amorphous SiO2 with 4.1 OH per nm², reaction O-H* + RuCp2 → O-Ru(C5H5)* + CpH (RuCp2 = bis(cyclopentadienyl)ruthenium) at a full inhibitor layer of trimethoxy(propyl)silane (bound by Si(nPr)(OMe)3 + H* → SiC5H13O2* + CH4O; 2.8 per nm²), less one molecule per cell,, 1.45 nm² cell, gas at 10 Pa; transition-state theory on optB88-vdW//r²SCAN+rVV10 (remark: not checked against measurements; one patch of a glass that a learned potential made; the slab has a lower form; with estimated vibrations); log10 of the net rate per site in s⁻¹ at 150 °C, ignoring competing reactions -18.4; log10 of the net rate per site in s⁻¹ at 250 °C, ignoring competing reactions -15.0; log10 of the net rate per site in s⁻¹ at 350 °C, ignoring competing reactions -12.7
bare W(110), reaction Mo(cht)(CO)3 → C10H7MoO3* + H* (by C-H scission; Mo(cht)(CO)3 = tricarbonyl(cycloheptatriene)molybdenum) at a full inhibitor layer of acetic acid (bound by AcOH → C2H3O2* + ½ H2; 7.4 per nm²), less one molecule per cell,, 1.48 nm² cell, gas at 10 Pa; transition-state theory on r²SCAN+rVV10 (remark: not checked against measurements; a lower path may exist; a product has no bond to the surface, and might desorb; with estimated vibrations); log10 of the net rate per site in s⁻¹ at 150 °C, ignoring competing reactions -33.7; log10 of the net rate per site in s⁻¹ at 250 °C, ignoring competing reactions -28.2; log10 of the net rate per site in s⁻¹ at 350 °C, ignoring competing reactions -24.4
amorphous Si3N4 surface with 4.3 NH2 nm⁻² and 4.3 NH nm⁻², reaction [C2H3O2]* + HfCp(OMe)3 → OMe* + [C2H3O2]Hf(C5H5)(OMe)2 (HfCp(OMe)3 = (cyclopentadienyl)trimethoxohafnium) at a full inhibitor layer of acetic acid (bound by AcOH + NH2* → C2H3O2* + NH3; 4.3 per nm²), less one molecule per cell,, 1.16 nm² cell, gas at 10 Pa; transition-state theory on HSE06-D3(BJ)//r²SCAN+rVV10 (remark: not checked against measurements; its edge-sharing tetrahedra may be unusually reactive; one patch of a glass that a learned potential made; the slab has a lower form; with estimated vibrations); log10 of the net rate per site in s⁻¹ at 150 °C, ignoring competing reactions -16.9; log10 of the net rate per site in s⁻¹ at 250 °C, ignoring competing reactions -14.9; log10 of the net rate per site in s⁻¹ at 350 °C, ignoring competing reactions -13.6
a-HfO2 (6.7 OH/nm²), reaction O-H* + Hf(NEtMe)4 → O-Hf(NEtMe)3* + HNEtMe (Hf(NEtMe)4 = tetrakis(ethylmethylamido)hafnium) at a full inhibitor layer of bis(dimethylamino)dimethylsilane (bound by SiMe2(NMe2)2 + H* → SiC4H12N* + C2H7N; 1.7 per nm²), 1.19 nm² cell, gas at 10 Pa; transition-state theory on ωB97M-V//r²SCAN+rVV10 (remark: not checked against measurements; a surface atom is drawn up, over an unknown barrier; an unconfirmed saddle; one patch of a glass that a learned potential made; with estimated vibrations); log10 of the net rate per site in s⁻¹ at 150 °C, ignoring competing reactions -13.3; log10 of the net rate per site in s⁻¹ at 250 °C, ignoring competing reactions -11.8; log10 of the net rate per site in s⁻¹ at 350 °C, ignoring competing reactions -10.8
clean (0001) facet of Ru, reaction RuCpEt(CO)2 → Ru(C5H5)Et(CO)* + CO* (RuCpEt(CO)2 = dicarbonyl(cyclopentadienyl)(ethyl)ruthenium) at a full inhibitor layer of bis(dimethylamino)dimethylsilane (bound by SiMe2(NMe2)2 → SiC6H17N2* + ½ H2; 1.9 per nm²), 1.57 nm² cell, gas at 10 Pa; transition-state theory on rev-vdW-DF2//r²SCAN+rVV10 (remark: not checked against measurements; an unconfirmed saddle; the inhibitors move aside, over an unknown barrier; the product can fall back, so it assumes a further step that takes 1 s; with estimated vibrations); log10 of the net rate per site in s⁻¹ at 150 °C, ignoring competing reactions -14.5; log10 of the net rate per site in s⁻¹ at 250 °C, ignoring competing reactions -12.3; log10 of the net rate per site in s⁻¹ at 350 °C, ignoring competing reactions -11.4